With PBEsol, we obtain for WCeO₄ in No. 15 a formation enthalpy of -2.66 eV atom⁻¹. Calculations on VNbTaO6 in P42nm with SCAN+rVV10 (remark: not the ground state; doubtful: it includes the strain energy of another functional's geometry) yield a formation enthalpy of -2.98 eV atom⁻¹. With MS0, we obtain for TiZr₃Sb₂As₂ in No. 164 (P3m1 site ordering, fraction of unlike pairs = 5%) (remark: doubtful: it includes the strain energy of another functional's geometry) a formation enthalpy of -0.99 eV atom⁻¹. With GAM, we obtain for C10H12Cl2AgN4O2 in P-1 (remark: doubtful: it includes the strain energy of another functional's geometry) a formation enthalpy of -0.19 eV atom⁻¹. Calculations on CuZrSiP in No. 129 with PBEsol yield a formation enthalpy of -0.82 eV atom⁻¹. Calculations on V₅Ta₄ in No. 164 with PBEsol yield a formation enthalpy of 0.04 eV atom⁻¹. With LDA, we obtain for D019 V3Sn in P63/mmc a formation enthalpy of -0.05 eV atom⁻¹. Experimentally, V3Sn (cubic, Pm-3n) has a formation enthalpy of -66.9 kJ/mol (298 K). Calculations on AgIr₈ in No. 139 with optPBE-vdW yield a formation enthalpy of 0.36 eV atom⁻¹.